| formula | symmetry | case | method | remark | result |
|---|---|---|---|---|---|
| reaction AlH3(N(CH3)3)* → AlH3* + N(CH3)3* on Mo(110) precovered with 3.6 N(CH3)2 per nm² | - | 1.12 nm² cell | RPBE//rev-vdW-DF2 | the layer rearranges into a higher form than its reference, and a lower one may exist; it may split as it lands; no saddle, and the path may rise further | energy of the proposed path's top above the adsorbed reactant 0.77 eV |
| wurtzite AlN | P6₃mc | complex of Al-site Li and N-site C, charge -2, spin 1/2, about C3v symmetry, nucleus: N with 4 Al at 1.87 to 1.94 Å, 2.95 Å from the atom with the most spin, mean of 3 alike | PBEsol on HSE06 geometries | - | isotropic ¹⁴N hyperfine coupling a 7.12 MHz; axial ¹⁴N hyperfine coupling b (A∥ = a + 2b) 2.01 MHz; quadrupole coupling eQVzz/h of ¹⁴N 0.12 MHz; net spin on the atom (in its Voronoi cell) 0.039 electrons |
| S adatom on the Si-terminated NbSi₂(101̄2) surface | - | 1.0 S atoms/nm², most stable site | r2SCAN+rVV10 on rescaled rev-vdW-DF2 geometries | the same calculation in rev-vdW-DF2 missed its lab check on pure metals | adsorption energy (S taken from gaseous H2S minus H2, negative if exothermic) -2.18 eV |
| monoclinic HfO₂ | - | complex of Hf-site Ti and Hf-site Si, charge -1, spin 1/2, about C1 symmetry, nucleus: O with 1 Ti at 2.07 Å and 3 Hf at 2.17 to 2.26 Å, 2.07 Å from the atom with the most spin | DD-PBE0 on HSE06 geometries | - | isotropic ¹⁷O hyperfine coupling a 2.39 MHz; axial ¹⁷O hyperfine coupling b (A∥ = a + 2b) -1.49 MHz; net spin on the atom (in its Voronoi cell) 0.009 electrons |
| gas-phase reaction Si(CH3)3(OCH3) + SiCl(OSiH3)3 → SiCl(CH3)3 + Si(OCH3)(OSiH3)3 | - | second reactant: a molecular model of a chloride; surface modeled: silica | transition-state theory with Eckart tunneling on ωB97M-V//ωB97X-D3(BJ) | not checked against measurements; part of the path wasn't followed, so the barrier may be higher; a lower saddle may exist | log10 of the rate constant in cm³ molecule⁻¹ s⁻¹ (100 °C, high-pressure limit) -30.7; log10 of the rate constant in cm³ molecule⁻¹ s⁻¹ (200 °C, high-pressure limit) -27.8; log10 of the rate constant in cm³ molecule⁻¹ s⁻¹ (300 °C, high-pressure limit) -25.8; log10 of the rate constant in cm³ molecule⁻¹ s⁻¹ (400 °C, high-pressure limit) -24.4 |
| (101) surface of α-cristobalite SiO₂ with 4.9 Q³ silanols per nm² | - | reaction O-GaMe2* + iPrOH → O-GaMe(OiPr)* + CH4 (co-reactant's ligand exchange; following O-H* + GaMe3 → O-GaMe2* + CH4; the grafted Ga is bonded to one O and one OH of the surface), 1.63 nm² cell | HSE06-D3(BJ)//r2SCAN+rVV10 with a ωB97M-V cluster correction | r2SCAN+rVV10 missed its lab check on barriers | activation barrier (from the adsorbed state) 1.39 eV; transition-state energy (relative to the separated reactants) 0.42 eV; reverse barrier (from the adsorbed products) 1.32 eV |
| a-InGaZnO₄ | - | reaction In-O + H2 → In-H + H-O of one molecule with one In-O bond, at one 2.19 Å bond picked as typical, with the attacked In bonded to 6 O, and the leaving O to 4 In at angles of 108°, 112° and 139° to the bond | r2SCAN+rVV10 | barely checked against measurements; a learned potential made the glass; other bonds change too; probably about 0.2 eV too low, to judge by coupled cluster on molecules; the search is unsure in glasses with a metal; reducing the cations instead may be far more favourable | transition-state energy (relative to the free gas and the empty glass) 1.61 eV; activation barrier (from the molecule's lowest state beside the bond) 0.95 eV |
| gaseous Ti(OMe)4(AsH3) | - | name: (arsine)tetramethoxotitanium | ωB97X-D3(BJ) | - | zero-point energy 5.211 eV |
| monoclinic ZrO₂ | P2₁/c | complex of an O self-interstitial and O-site Cl, charge -2, spin 1/2, on the O site with 3 Zr at a mean 2.09 Å, about C1 symmetry, nucleus: O with 4 Zr at 2.12 to 2.28 Å, 2.12 Å from the atom with the most spin | DD-PBE0 on HSE06 geometries | - | isotropic ¹⁷O hyperfine coupling a 1.15 MHz; axial ¹⁷O hyperfine coupling b (A∥ = a + 2b) -6.20 MHz; quadrupole coupling eQVzz/h of ¹⁷O -0.41 MHz; net spin on the atom (in its Voronoi cell) 0.065 electrons |
| adsorbed SiH₂CH₃ splitting into adsorbed CH₃ and SiH₂ on the C54-TiSi₂(131) slab (Si/Ti-terminated, axes a < b < c) | - | - | rev-vdW-DF2 | this method missed its lab check; the saddle has no imaginary mode on a rigid slab | activation barrier from the adsorbed reactant 0.52 eV |
| a CuInP2S6-type monolayer of AgLaP2S6 | - | in a form that is antipolar, with alternate rows of cells reversed, on the polar form's lattice | GGA-PBEsol | not checked against measurements | energy relative to the polar form 26.9 meV per 10-atom cell |
| transition state for the gas-phase protolysis reaction WBr₅ + HCOOH → W(HCOO)Br₄ + HBr | - | doublet path | ωB97X-D3(BJ) | - | H-Br distance (forming bond) 1.43 Å; H-Br Mayer bond order (forming bond) 0.94 |
| amorphous In-Ga-Zn-O (In:Ga:Zn = 2:3:1) | - | O atom (bonded to 1 In, 1 Ga and 2 Zn; 2.81 Å from the defect) at interstitial H (charge -1; as a hydroxyl; nearest metals Ga at 2.3 Å, In at 2.7 Å, In at 2.8 Å, In at 3.1 Å and Ga at 3.2 Å) | r²SCAN | not checked against measurements; a learned potential made the glass; it may ionize in a larger cell; metals trap two of the electrons, and in HSE06 such forms are almost never as stable as charge +1; without the cell's charged background, about 0.2 eV higher per unit of positive charge; with the core hole its sign may differ | initial-state O 1s binding-energy shift (relative to its element's mean in the defect-free film) 0.56 eV; initial-state O 1s binding-energy shift (relative to the same atom without the defect) -0.06 eV |
| reaction RuCp2(g) + 15/2 O3(g) → Ru(s) + 10 CO2(g) + 5/2 H2(g) + 5/2 H2O(g) | - | - | ωB97M(2) with measured sublimation enthalpies | the same calculation in ωB97M-V missed its lab check | reaction enthalpy at 298 K -62.07 eV |
| surface reaction PF(ads) → F(ads) + P(ads) on Al/Ru-terminated RuAl(110) | - | - | RPBE//rev-vdW-DF2 | - | activation barrier from the adsorbed reactant 0.11 eV |
| gaseous TaFCl4 | - | name: tetrachlorofluorotantalum | binary-encounter-Bethe (BEB) theory on G0W0 levels//ωB97X-D3(BJ) | not checked against measurements | electron-impact ionization rate coefficient (Maxwellian electrons, kT = 2 eV) 2.3e-16 m³/s; electron-impact ionization rate coefficient (Maxwellian electrons, kT = 3 eV) 2.6e-15 m³/s; electron-impact ionization rate coefficient (Maxwellian electrons, kT = 5 eV) 2e-14 m³/s; electron-impact ionization rate coefficient (Maxwellian electrons, kT = 10 eV) 1.2e-13 m³/s |
| CHC* → CH* + C* on Rh(100) | - | - | harmonic transition-state theory on r2SCAN+rVV10//rev-vdW-DF2 | the same calculation in rev-vdW-DF2 missed its lab check on barriers | log10 of the forward rate constant in s⁻¹ (200 °C) 1.4; log10 of the forward rate constant in s⁻¹ (300 °C) 3.4; log10 of the forward rate constant in s⁻¹ (400 °C) 4.8; log10 of the backward rate constant in s⁻¹ (300 °C, per site at unit coverages) -5.4 |
| MoP (molybdenum phosphide) | P6̄m2 | Mn interstitial migration | RPBE on r2SCAN geometries | - | magnetic moment of Mn (in the lowest state) 1.03 μB |
| (111)-oriented BaTiO₃/BaZrO₃ perovskite superlattice | - | 1 and 1 cation planes in turn, stress-free | r2SCAN+rVV10 | not checked against measurements | energy relative to 0.5 perovskite BaTiO3 + 0.5 perovskite BaZrO3 -7.9 meV per formula unit |
| wurtzite GaN | P63mc | Be on Ga's site next to Zn on Ga's site, charge -1, spin 1/2, about C1 symmetry, nucleus: Ga with 4 N at 1.94 to 1.97 Å, 3.45 Å from the atom with the most spin | PBEsol on HSE06 geometries | the isotropic part lacks core polarization | isotropic ⁶⁹Ga hyperfine coupling a -19.4 MHz; axial ⁶⁹Ga hyperfine coupling b (A∥ = a + 2b) 0.56 MHz |
| protonolysis reaction GeCl(OH)₃(g) + H₂O(g) → Ge(OH)₄(g) + HCl(g) | - | - | CCSD(T)//ωB97X-D3(BJ) | - | reaction enthalpy at 298 K 20.5 kJ/mol |
| YMg₂Cu₉ intermetallic | P6₃/mmc | r2SCAN structure | r2SCAN with spin–orbit coupling | - | mean Fermi velocity 5.73 ×10⁵ m/s |
| Ca-deficient perovskite CaTiO₃ with 1 Ca-site vacancy and 2 Ca-site Bi per 8 f.u. | - | lowest arrangement found, stress-free, space group Pm, pseudocubic axes a ≤ b ≤ c | r2SCAN+rVV10 | this method missed its lab check; the perovskite cell's tilts and polarity may come from its cation order; the cell is polar, so this may be a frozen ferroelectric's response | soft-mode frequency along a 68 cm-1; soft-mode frequency along b 91 cm-1; soft-mode frequency along c 65 cm-1; soft-mode share of the ionic permittivity along a 0.36; soft-mode share of the ionic permittivity along b 0.68; soft-mode share of the ionic permittivity along c 0.11 |
| Y,W-codoped polar orthorhombic HfO₂ (Pca2₁) with 6.25% Y and 3.12% W on the cation sites | - | stress-free, one quasi-random Hf29Y2WO64 cell, uniform polarization reversal with oxygen crossing the cation planes, through Pbcm | LDA | not checked against measurements | switching barrier 160.7 meV per formula unit; energy of the reversed state relative to the start, with the dopants left in place 0.6 meV per formula unit; spontaneous polarization (half the charge switched along c) 67.5 μC/cm² |